DFT results

PBEsol on HSE06 geometries predicts that a Sb atom occupying an Y lattice site in cubic yttria (charge -3, spin 1/2, on the Y site with 6 O at a mean 2.28 Å, about C2 symmetry, nucleus: Sb with 2 O at 2.15 to 2.16 Å, part of the defect and with the most spin) (remark: this charge is never the stable one; the isotropic part lacks core polarization; in a test radical the isotropic part was over 25% off the all-electron value) has an A_iso(¹²¹Sb) of -275 MHz and an axial hyperfine parameter b of ¹²¹Sb (A∥ = A_iso + 2b) of 370 MHz.